Q: What does HSE06 give for a Ge–Si defect pair (Ge_Al–Si_Al) in aluminium nitride (charge -1, spin 1/2, about Cs symmetry, nucleus: Al with 4 N at 1.83 to 1.95 Å, 3.24 Å from the atom with the most spin, mean of 2 alike) (remark: this charge is never the stable one; the isotropic part lacks core polarization)?
A: The principal ²⁷Al hyperfine value (smallest in size) is 7.88 MHz, the principal ²⁷Al hyperfine value (middle in size) is 8.28 MHz and the principal ²⁷Al hyperfine value (largest in size) is 10.1 MHz.